Computed values

dielectric-dependent PBE0 run on amorphous Sr0.8Dy0.2O1.1 on GaN (remark: a learned potential made the glass; 4f levels left out) finished: calculated band gap of the dielectric = 4.544 eV
r²SCAN with HSE06 band edges run on CuZn on ZnO(000-1) (remark: this method failed its lab check) finished: electron Schottky barrier = -0.16 eV, hole Schottky barrier = 2.66 eV
r²SCAN+rVV10 with HSE06 band edges run on Ti5Si3(0001) on top of AgCu2PS4(010) (remark: this method failed a lab check: a barrier's change between two metals on one substrate) finished: electron Schottky barrier = 1.82 eV, hole Schottky barrier = 0.68 eV
r²SCAN+rVV10 run on BaMoO3(100)/Ba3Nb2O8(01-12) (remark: this method failed a lab check: work of separation) finished: work of separation = 1.26 J/m^2
r²SCAN+rVV10 run on Fd-3m TiW(100) [bcc (100)] on I41/amd YSi2(001) finished: work of separation = 4.06 J/m^2, shortest interfacial contact distance = 2.44 angstrom, contact potential difference Φ(TiW) − Φ(YSi2) = -0.59 eV
r²SCAN run on interface between ScNi2Ga and 3C-SiC(100) finished: interfacial energy = 0.99 J/m^2
r²SCAN run on substitutional Sc impurity (Ga or In site) at the In0.25Ga0.75N/GaN(0001) interface, impurity sheet density 2.85×10¹⁴ cm⁻² (remark: a nearly equal site gives another shift) finished: energy at the Ga site in bulk GaN relative to the main interface site = 0.11 eV, ΔE vs. main interface site (replacing Ga, GaN atomic layer 5) = 0.10 eV, energy of the impurity replacing Ga in the third atomic layer of GaN with respect to the main interface site = 0.08 eV, impurity energy on the Ga sublattice in the first atomic plane of GaN, referenced to the principal interfacial site = 0.01 eV, ΔE (substituting for Ga in In0.25Ga0.75N atomic layer 2, relative to the main interface site) = 0.10 eV, ΔE (substituting for In in In0.25Ga0.75N atomic layer 2, relative to the main interface site) = 0.00 eV
dielectric-dependent PBE0 run on amorphous Al0.8Si0.2O0.97N0.42/4H-SiC stack (remark: a learned potential made the glass) finished: calculated band gap of the dielectric = 5.904 eV
r²SCAN with HSE06 band edges run on interface between AuIn2 and 4H-SiC(0001) (remark: this method failed its lab check) finished: electron Schottky barrier = 1.46 eV, hole Schottky barrier = 1.68 eV
HSE06 with spin–orbit coupling run on ZnSe–ZnS1−xSex (x = 0.5625) heterointerface grown on ZnSe(001) finished: CBO (ZnS0.4375Se0.5625 relative to ZnSe) = 0.066 eV, VBO (ZnSe relative to ZnS0.4375Se0.5625) = 0.160 eV, calculated bandgap of ZnSe = 2.323 eV, calculated bandgap of ZnS0.4375Se0.5625 = 2.549 eV
r²SCAN+rVV10 run on ZrSiSe/1L InSe contact finished: work of adhesion W_adh for rigid separation = 0.283 J/m^2, monolayer–substrate separation = 3.237 angstrom, WF of the contact = 4.866 eV, VL shift on addition of the two-dimensional layer = 0.015 eV
r²SCAN with HSE06 band edges run on largely disordered IrTi/amorphous Al2O3, with 4.5 O/nm² at the interface (remark: a learned potential made the glass; doubtful) finished: hole Schottky barrier = 3.971 eV
a dielectric-dependent hybrid with spin–orbit coupling run on LaYO3/LaLuO3 on LaLuO3(001) finished: VBO (LaYO3 relative to LaLuO3) = -0.418 eV, calculated bandgap of LaYO3 = 6.912 eV, calculated bandgap of LaLuO3 = 6.562 eV
r²SCAN run on crystalline Mo3ZrN4/amorphous Al2O3, with 4.5 O/nm² at the interface (remark: a learned potential made the glass; this method failed its lab check) finished: effective work function (EWF) = 5.490 eV
r²SCAN with hybrid band edges run on amorphous Y2O3/1L MoTe2 stack (remark: a learned potential made the glass; this method failed its lab check) finished: conduction band offset (Y2O3 minus MoTe2) = 2.704 eV, valence band offset (barrier for holes from MoTe2 into Y2O3) = 1.387 eV
r²SCAN+rVV10 run on Fm-3m Al(111) on R-3c Al2O3(0001) finished: shortest interfacial contact distance = 2.01 angstrom, interfacial dipole energy = 0.56 eV
r²SCAN with HSE06 band edges run on Ni2In on AlN(0001) (remark: this method failed its lab check) finished: electron Schottky barrier = 2.54 eV, hole Schottky barrier = 3.07 eV
r²SCAN with HSE06 band edges run on interface between RhGe and InAlP2(001) (remark: this method failed a lab check: a barrier's change between two contacts on one III–V crystal; this method failed a lab check: a barrier's change between two nitrides or other such compounds on Si or Ge) finished: electron Schottky barrier = 1.18 eV, hole Schottky barrier = 1.05 eV
r²SCAN+rVV10 run on Pm-3m ScRh3(110) on Fm-3m Mg2Si(111) (remark: this method failed a lab check: work of separation) finished: work of separation = 3.43 J/m^2
r²SCAN+rVV10 with HSE06 band edges run on cubic ZnS(100) with a CuBr(100) overlayer, coincidence cell 2 (remark: not checked against measurements) finished: VBO (CuBr relative to ZnS) = 1.23 eV, CBO (CuBr relative to ZnS) = 0.01 eV
r²SCAN run on amorphous Tm2O3/SiGe stack (remark: a learned potential made the glass; this method failed its lab check) finished: insulator density = 8.942 g cm⁻³, electronic contribution to the insulator's dielectric constant = 3.737
r²SCAN+rVV10 with HSE06 band edges run on F-43m ZnTe(110) on Pbam Pb3O4(100) finished: VBO (ZnTe relative to Pb3O4) = 1.52 eV, CBO (ZnTe relative to Pb3O4) = 1.81 eV
r²SCAN+rVV10 run on ZrN(100)/SrO(100) finished: shortest interfacial contact distance = 2.12 angstrom, interfacial dipole energy = 1.51 eV
r²SCAN run on interface between Ti3Sb and ZnO(10-10) finished: interfacial energy = -3.15 J/m^2
r²SCAN+rVV10 run on Tl(0001) on BAs(110) (zinc blende structure) finished: equilibrium interfacial distance d_0 = 2.44 angstrom
r²SCAN+rVV10 with HSE06 band edges run on ilmenite-type CaSnO3(0001) with a CaMg2Sb2(0001) overlayer finished: VBO (CaMg2Sb2 relative to CaSnO3) = 4.69 eV, CBO (CaMg2Sb2 relative to CaSnO3) = 1.06 eV
r²SCAN+rVV10 run on Pm-3n V3Ge(100) on R-3m PtCoO2(0001) finished: work of separation = 6.35 J/m^2, shortest interfacial contact distance = 2.48 angstrom, contact potential difference Φ(V3Ge) − Φ(PtCoO2) = -1.06 eV
r²SCAN+rVV10 run on P42/mnm MoO2(100) on P4/ncc Sr3SiO5(110) (remark: this method failed a lab check: work of separation) finished: work of separation = 1.33 J/m^2
r²SCAN with HSE06 band edges run on NiSi on Si(110), with segregated Ga (remark: this method failed its lab check) finished: electron Schottky barrier = 0.53 eV, hole Schottky barrier = 0.59 eV
r²SCAN run on interface between Sc5Si3 and Ge(111) finished: interfacial energy = -0.02 J/m^2
HSE06 with spin–orbit coupling run on AlxGa1−xAs (x = 0.1875)–AlP1−xSbx (x = 0.375) heterointerface grown on GaAs(001) finished: CBO (AlP0.625Sb0.375 relative to Al0.1875Ga0.8125As) = -0.166 eV, VBO (Al0.1875Ga0.8125As relative to AlP0.625Sb0.375) = -0.070 eV, calculated bandgap of Al0.1875Ga0.8125As = 1.534 eV, calculated bandgap of AlP0.625Sb0.375 = 1.298 eV
HSE06 with spin–orbit coupling run on Al0.5Ga0.5N/Al0.625Ga0.375N on Al0.9375Ga0.0625N(0001) (remark: this method failed a lab check: barrier for holes) finished: VBO (Al0.5Ga0.5N relative to Al0.625Ga0.375N) = 0.143 eV